Computed values

1. Ge2Bi2Te5 (Cm), -2.4% biaxial strain in the (001) plane, other dimensions held: DFT-PBE (remark: doubtful: the k-points may have missed a band edge, or a crossing of bands) calculated bandgap energy 0.26 eV
2. AgCuIn (No. 74): r2SCAN+rVV10 calculated bandgap energy 0.00 eV